| compound | symmetry | case | theory | remark | result |
|---|---|---|---|---|---|
| H-terminated Si(110) (apart from the reaction site) | - | band of the Si-H stretch of SiH bonded to Ge and two Si (2 modes per cell) at the reacting site after the step Si2H6(g) → Si2H5* + H* (at two bonded surface atoms (bare Si and bare Ge)), slab model with a cell area of 1.3 nm² | r2SCAN+rVV10 | the product may have lower forms | lowest harmonic frequency in the band 2144 cm-1; ν̃_harm of the band's highest-wavenumber component 2150 cm-1 |
| interstitial O near the interface of amorphous ZrO2 on amorphous Al2O3 | - | 4.3 Å into the amorphous ZrO2 from interface 1, bonded to 1 O + 2 Zr at charge +2, bonded to 3 Zr at charge -2 | TASK | one site in one model; the glass itself may hold the carrier; its depth differs with its charge; the same calculation in HSE06 missed its lab check | Et − Ev (0/-2), a-ZrO₂ 0.99 eV |
| Sb solute atom in the [001]-tilt Σ5 (210) symmetric grain boundary of bcc Mo | - | areal solute density 1/0.89 nm⁻² | r2SCAN meta-GGA | not checked against measurements | E_seg^FS (substitutional site in bulk Mo → as-cleaved surface site, negative = bound) -2.70 eV |
| oxygen vacancy near the interface between nitrided SiO₂ and the polar faces of 4H-SiC | - | 2.3 Å into the amorphous SiO2 from interface 1, the Si face, (0001), of 4H-SiC against nitrided SiO2, total charge 0, reaction: among the atoms of Si-Si + HF, a step that breaks Si-Si and F-H and forms Si-H, Si-H and Si-F | r2SCAN+rVV10 | one path at one site in one model; not checked against measurements | reaction energy ΔEr (EFS − EIS) 0.18 eV |
| Ruddlesden-Popper Sr4Ti3O10 with 1 Pb for Sr in 2 formula units | - | stress-free, space group P1, the ideal Ruddlesden-Popper cell's axes a ≤ b | DFT (PBEsol) | the same calculation in PBEsol on the r2SCAN+rVV10 structure missed its lab check | ε∞,aa 6.10; b-axis optical permittivity 6.02; electronic (ion-clamped) permittivity along c 5.86 |
| SiH₂I₂ on nickel-terminated δ-Ni₂Si(100) (axes b < a < c) with a pre-existing CO coverage of 5.7 per nm² | - | periodic surface cell of 1.05 square nanometres | optB88-vdW//rev-vdW-DF2 | the same calculation in rev-vdW-DF2 missed its lab check on clean surfaces; the layer rearranges into a higher form than its reference, and a lower one may exist; it may split as it lands | ΔE_ads (negative for stable adsorption) -1.67 eV |
| monoclinic Ga₂O₃ | - | cadmium replacing gallium, charge +1, spin 1, on the Ga site with 6 O at a mean 2.00 Å, about Cs symmetry, nucleus: Ga with 6 O at 1.93 to 2.04 Å, 2.01 Å from the atom with the most spin, mean of 2 alike | DD-PBE0 on HSE06 geometries | - | ⁶⁹Ga nuclear quadrupole coupling eQV_zz/h 10.5 MHz; Voronoi spin population of the atom -0.005 electrons |
| amorphous In-Ga-Zn oxide (In:Ga:Zn = 1:4:1) | - | In atom (bonded to 4 O; 3.24 Å from the defect) at an O vacancy holding two H (charge 0; as two H on metals; the missing O was bonded to 3 Ga; nearest metals Ga at 2.1 Å, Ga at 2.3 Å, Ga at 2.9 Å, Zn at 3.0 Å and Ga at 3.2 Å) | r2SCAN meta-GGA | not checked against measurements; a learned potential made the glass; includes a lasting rearrangement of the glass; with the core hole its sign may differ | initial-state In 1s core-level shift (CLS) from the mean In binding energy in the defect-free film 0.30 eV; initial-state ΔBE(In 1s) vs. the same atom without the defect -0.07 eV |
| β-Si₃N₄(0001) slab capped with 6.0 NH₂/nm² and 6.0 NH/nm² | - | etch step (*N)2(*NH)SiCl + HCl(g) + H2O(g) → (*N)(*NH)SiCl2 + *NH + H2O(g) (HCl breaking the Si-N back bond (to *N), with H2O as the proton's relay), lateral cell size: 1.50 nm² | r2SCAN+rVV10 | this method missed its lab check on barriers; a higher saddle may lie on the way; a proton is already shared or passed in the adsorbed state | reaction barrier measured from the adsorbed initial state 3.21 eV |
| gaseous AsH(vinyl) | - | name: hydrido(vinyl)arsenic | binary-encounter-Bethe (BEB) theory on G0W0 levels//ωB97X-D3(BJ) | not checked against measurements | electron kinetic energy at the ionisation cross-section peak (E_peak) 62 eV |
| amorphous SiO2 with 4.1 OH per nm² | - | band of the antisymmetric deformation of CH3 bonded to C (mixed with the bend of CH bonded to two C and Ru; 3 modes per cell) at the reacting site before the step O-H* + O-Ru(EtCp)* → (O)2Ru* + EtCpH (earlier: Ru(EtCp)(dmpd) binds at O-H and loses dmpd as Hdmpd; dmpd = 2,4-dimethylpentadienyl), 1.5 nm² cell | r2SCAN+rVV10 | not checked against measurements; one small patch, and a learned potential made the glass | IIR per cell (E ⊥ surface) 1.0 km/mol |
| the reaction TiCl4* → TiCl3* + Cl* on Al-terminated Al3Ti(110) precovered with 17.9 Ti per nm² | - | 1.4 nm² cell | RPBE//rev-vdW-DF2 | the surface itself rearranges | TS energy vs. gas-phase reactant -5.04 eV; transition-state energy relative to that on the clean surface, both referenced to the gas phase -4.38 eV |
| reaction RhO(Cp)* → RhO* + (Cp)* on Rh(100) | - | - | harmonic transition-state theory on RPBE//rev-vdW-DF2 | a bond is so stretched that an adsorbate may be little more than its pieces | log10(k1/s⁻¹), forward step, T = 200 °C 4.8; log10(k1/s⁻¹), forward step, T = 300 °C 6.1; log10(k1/s⁻¹), forward step, T = 400 °C 7.1 |
| TiAl | P4/mmm | argon at an interstitial site, p(Ar) = 1 bar, compound formation neglected | RPBE on rescaled r2SCAN geometries | not checked against measurements; run without spin, though r2SCAN would give the crystal moments | log10 of the argon solubility (atoms per host atom) at 100 °C -123.5; log10 of the argon solubility (atoms per host atom) at 400 °C -71.6; log10 of the argon solubility (atoms per host atom) at 800 °C -47.5 |
| reaction Al(CH3CH(CH2)CH3)3* + ZrCp2Cl2* → Al(CH3CH(CH2)CH3)3Cl* + ZrCp2Cl* on Al-terminated D023-ZrAl3(110) | - | - | rev-vdW-DF2 | a reactant or product has no intact minimum | Zr–Cl distance in the transition state, breaking bond 3.61 Å; TS Al···Cl distance (bond formation) 2.28 Å; absolute value of the transition-state imaginary frequency, frozen slab 77 cm-1; net QTAIM charge on the adsorbate in the transition state -0.80 e |
| one Ta atom dissolved in the fluorosilicate dielectric (SiOF) with 7% F | - | mean of per-cell minimum-energy sites | PBEsol on r2SCAN geometries | not checked against measurements; the glass is a bond-switching model | (3+/+) level relative to the valence band maximum 1.22 eV; (+/0) level relative to the valence band maximum 3.15 eV |
| zinc-blende CdTe | F-43m | Ru on Cd's site, net spin 3 μB at charge +1 and 4 μB at charge 0, in a metastable form at charge +1 | HISS | a lower electronic state was found; one charge would lose its carrier to a band; such values missed their lab check | energy of the effective phonon mode at charge +1, 1D configuration coordinate for the +1/0 transition 7 meV; reorganization energy in charge state 0, from the optimized geometry of charge state +1 0.26 eV; HR factor, q = 0, starting at the q = +1 geometry 25; energy of the effective phonon mode at charge 0, 1D configuration coordinate for the +1/0 transition 9 meV; emission bandwidth at 0 K for electron capture by a center of charge +1 0.14 eV |
| reaction Ir(MeCp)(cod)* → Ir(cyclo[CCH2CH2CHCHCH2CH2CH])(MeCp)* + H* on Ir(111) precovered with 5.6 CO per nm² | - | 1.61 nm² cell, cod: 1,5-cyclooctadiene | RPBE//rev-vdW-DF2 | the clean surface's value is doubtful | transition-state energy relative to that on the clean surface, both referenced to the gas phase 0.41 eV |
| reaction Zr(N(CH3)2)3Cp(g) + 2 SiH3CH3(g) → ZrSi2(s) + 3 CH3NCH2(g) + 7/2 C2H4(g) + 3 H2(g) | - | - | optB88-vdW//rev-vdW-DF2 | this method missed its lab check, putting depositions too far uphill | reaction energy (electronic) 5.82 eV; thermodynamic driving force as ΔG of reaction at 200 °C, each gas at 1 bar 1.04 eV; thermodynamic driving force as ΔG of reaction at 300 °C, each gas at 1 bar 0.15 eV; thermodynamic driving force as ΔG of reaction at 400 °C, each gas at 1 bar -0.75 eV |
| amorphous In-Ga-Zn-O (In:Ga:Zn = 1:2:1) | - | O atom (bonded to 1 In and 2 Ga; to 2 In and 2 Ga without the defect; 3.38 Å from the defect) at an O vacancy holding one H (charge +1; as H on metal; the missing O was bonded to 1 In and 2 Ga; nearest metals Ga at 1.8 Å, Ga at 2.2 Å, In at 3.3 Å, In at 3.4 Å and Ga at 3.5 Å) | HSE06 on r2SCAN geometries | such values missed their lab check; a learned potential made the glass | nuclear quadrupole coupling constant C_Q of ¹⁷O 4.98 MHz |
| perovskite-type SrTiO₃ in which calcium replaces 1 of the strontium atoms and zirconium replaces 1 of the titanium atoms in 8 formula units | - | space group P1, single quasi-random configuration, relaxed stress-free cell, referred to pseudocubic axes a ≤ b ≤ c | DFT-LDA | not checked against measurements; the perovskite cell's tilts and polarity may come from its cation order; omits the quantum motion that keeps real SrTiO3 non-polar; includes local shifts around the defects | mean Ti polar displacement ⟨ua⟩ 0.049 Å; average b-axis polar displacement of titanium atoms 0.032 Å; c component of the average Ti polar displacement 0.067 Å |
| Ag | Fm3̄m | In-Ni complex formed by replacing two Ag atoms with one In and one Ni, cell with 108 lattice sites, actual separation 4.12 Å, nominal site separation 4.11 Å, 4 mutual host neighbours | r2SCAN meta-GGA | - | V_rel(pair) − ΣV_rel(isolated defects) 0.7 Å^3; maximum host-atom displacement 0.07 Å; Bader charge on In 0.48 e; minimum In-Ag distance 2.92 Å; displacement of In from the ideal lattice site 0.01 Å; Bader charge on Ni 0.06 e |
| the aqueous oxidation of the Si-Si bond of SiH2(SiH3)-SiH3 (a cluster model of silicon) by HO2⁻ | - | 6 further explicit waters, etchant at 1 mol/L, multistep oxidation | LC-ωPBE-D3(BJ)/SMD//B3LYP-D4 | this method missed its lab check; the change with temperature is unreliable | log10 of the pseudo-first-order Eyring rate constant per bond in s⁻¹ at 80 °C and 1 mol/L etchant -1.3 |
| RuSi | Pm3̄m | zinc replacing silicon | PBEsol on r2SCAN geometries | not checked against measurements; may not be converged with the cell's size | dissolution energy of Zn with elemental bulk Zn and Si as reference states 0.46 eV |